Simulation summary

Crystal	Symmetry	Theory	Remark	Result
LiYPd2P2	P-3m1	r²SCAN	-	energy of formation -1.04 eV/atom
MnPtZn	Imm2	r²SCAN	-	states at Fermi level with spin-orbit coupling 0.35 per eV per atom; cohesive energy with spin-orbit coupling 3.81 eV/atom
triclinic Li<sub>7</sub>Co<sub>5</sub>O<sub>12</sub>	No. 2	r²SCAN+U shifted to the HSE06 gap	-	calculated onset above band gap 0.07 eV; onset of direct absorption at 10 per μm 3.19 eV; direct absorption at 589 nm 0.00 per μm; efficiency of an ideal solar cell 0.5 μm thick by direct absorption 10.6 %
tetragonal ScMg<sub>4</sub>Ga<sub>5</sub>	No. 123	r²SCAN	-	colour CIELAB (L*) 88; colour CIELAB (a*) 2; colour CIELAB (b*) 6; colour CIELAB (C*) 6
rhombohedral Sr<sub>4</sub>ZnRe<sub>2</sub>O<sub>12</sub>	No. 166	r²SCAN	-	quadrupole coupling size (Re) 204 MHz; highest NQR line (Re) 61.1 MHz
monoclinic Sr<sub>2</sub>MgAu<sub>2</sub>	No. 12	r²SCAN	-	energy of formation -0.68 eV/atom
monoclinic Sc<sub>6</sub>AlAs<sub>2</sub>Se<sub>3</sub>	No. 12	r²SCAN	-	resistivity times mean free path along worst axis 30.9 ×10⁻¹⁶ Ω m²
rhombohedral Li<sub>4</sub>DyTm<sub>3</sub>S<sub>8</sub>	No. 166	HSE06	4f levels left out	calculated band gap 2.92 eV